Q: What does rev-vdW-DF2 give for H adatom on Ir(111) precovered with 6.2 CN per nm² (1.61 nm² cell) (remark: the search may have missed a lower arrangement of the layer)?
A: The smallest bond length between H of the adsorbate and Ir of the surface is 1.60 angstrom.